[DFT (PBEsol)] PdAuCuIn in Pmmm: V/N = 16 Å³ per atom
[hybrid DFT (HSE06)] InAl2NP2 in I-4m2: calculated minimum vertical band gap = 1.057 eV
[DFT (r2SCAN)] MgYNi2Bi2 in P-3m1: ρ_calc = 8.897 g/cm³, average distance from each atom to its closest neighbor = 2.746 Å, unit-cell parameter a = 4.450 Å, lattice constant c = 7.059 Å, mean distance d_avg of the 14 nearest atoms from the Y site = 3.358 Å
[hybrid DFT (HSE06)] B19 TiAu in Pmma, -3% biaxial strain in the (100) plane, other dimensions held: magnetic moment = 0.6 μB per atom
[DFT (PBEsol)] RuRh4Al5 in P4/m: room-temperature resistivity = 3 μΩ cm
[mBEEF] HfRuIrIn in F-43m: V/N = 16 Å³ per atom
[r2SCAN+D3(BJ)] ordered Hf0.6Zr0.4S1.2Se0.8 in P3m1, at 0.5 GPa: volumetric strain = -1.587 %
[Tersoff (force field)] GeSi3 in Pmma, +1% uniaxial strain along [100]: E_strain = 0.889 meV atom⁻¹, uniaxial tensile stress (negative in compression) = 1.393 GPa
[DFT (r2SCAN)] Mg2Pd3Sb in P-3m1, +2.4% biaxial strain in the (0001) plane, other dimensions held: near-Fermi-level density of states (DOS, window half-width ≈ 0.2 eV) = 0.338 states/eV per atom, average in-plane stress (tensile positive) = 5.546 GPa
[DFT (PBEsol)] ordered Mg0.5Zn0.5Te in Pmc2_1, -2.4% biaxial strain in the (100) plane: frequency of the lowest Γ-point optical mode (negative values denote imaginary frequencies) = 33.84 cm^-1, relative permittivity ε_r (electronic contribution, averaged over directions) = 7.071, polarization-averaged long-wavelength refractive index = 2.659
[GW (G₀W₀@r2SCAN)] Ga2O3 in Pbcn, +2% uniaxial strain along [001], other dimensions held: calculated minimum vertical band gap = 4.544 eV; vs experiment: unstrained Ga2O3 (β, C2/m): smallest direct gap 4.9 eV (ARPES)
[TM] Al2In2N2PAs in Pmm2, +1% biaxial strain in the (100) plane: V/N = 18 Å³ per atom
[DFT (PBEsol)] Mg3MoAs4 in Pmn2_1 (remark: doubtful): static dielectric constant κ = 23
[rVV10] Hf4Si2AsPTe4 in I-42m: near-Fermi-level density of states (DOS, window half-width ≈ 0.4 eV) = 0.246 states/eV per atom, VRH shear modulus G = 32.56 GPa, Hill Young's modulus E_H = 80.27 GPa, max. Γ phonon freq. (computed cell) = 341.3 cm^-1, Hf2SiAsTe2–Hf2SiPTe2 mixing energy (P-4m2 endmembers as reference) = 1.373 meV atom⁻¹, Hill-averaged Poisson ratio = 0.233
[DFT (PBEsol)] Cu10SnGe in C2/m, at 3 GPa: near-Fermi-level density of states (DOS, window half-width ≈ 0.4 eV) = 0.288 states/eV per atom
[DFT (PBEsol)] SrSnTe2 in R-3m: frequency of the lowest Γ-point optical mode (negative values denote imaginary frequencies) = 62.94 cm^-1
[DFT (PBEsol)] PbAs2O6 in P-31m (remark: doubtful): average lattice thermal conductivity at room temperature = 7.669 W/m·K, κ_L perpendicular to c at room temperature = 9.804 W/m·K, lattice thermal conductivity in the c direction at room temperature = 3.399 W/m·K, average lattice thermal conductivity of the isotopically pure crystal at room temperature = 7.685 W/m·K
[PET-OMat-S+D3(BJ) (machine-learned potential)] HfZr2S6 in C2/m: bulk modulus B_0 = 59 GPa
[DFT (PBEsol)] ScHfZnCd in P4mm, on the lattice of ScHfZnIn: ρλ figure of merit for basal-plane transport = 14.98 10⁻¹⁶ Ω m², ρ_0λ along c = 15.71 10⁻¹⁶ Ω m²
[DFT (r2SCAN)] Ti3W3Al2C4 in P3m1: near-Fermi-level density of states (DOS, window half-width ≈ 0.4 eV) = 0.369 states/eV per atom
[DFT (r2SCAN)] Mo3Co3Al2 in R32, at 8 GPa (remark: without LO-TO splitting): highest phonon wavenumber at q = 0 (without LO–TO splitting) = 360 cm^-1
[SevenNet-l3i5 (machine-learned potential)] Ti4InO2S in P-6m2: stiffness matrix element C44 = 57.45 GPa, Hill-averaged Poisson ratio = 0.364, aggregate compressional wave velocity V_P = 6.348 km/s, transverse elastic wave velocity in the polycrystal = 2.936 km/s, Debye temperature Θ_D from the average sound velocity = 414.1 K
[DFT (PBEsol)] WZ AlAs, -3.6% uniaxial strain along [0001]: calculated E_gap = 1.2 eV; vs experiment: unstrained AlAs (cubic, F-43m): band gap 2.16 eV (indirect)
[DFT (PBEsol)] ordered BeZnTe1.5S0.5 in Pm: formation energy = -0.5 eV atom⁻¹